We ran DFT-r2SCAN on oxygen-doped wurtzite AlN (6.25% of the anion sites) with 2.08% compensating cation vacancies ((0001) film at -2% biaxial strain, Al47N45O3 cell, uniform polarization reversal through the layered hexagonal structure) and found that its P_s along c (ΔP/2) is 140.1 μC cm⁻².